DFT results

r2SCAN with semicore states run on amorphous InGaZnO₄ (a-InGaZnO₄), Ga atom (bonded to 5 O at 1.86 to 1.96 Å), pristine, quenched model 6 (remark: such values missed their lab check; a learned potential made the glass) finished: C_Q(⁷¹Ga) = 12.0 MHz